1. MnIn3As4 [P-43m]: PBE density 5.22 g/cm³, energy above competing phases 135 meV/atom, cohesive energy 2.95 eV/atom, states at Fermi level 0.37 per eV per atom
2. GdLuO3 [R3c]: HSE06 computed band gap 5.75 eV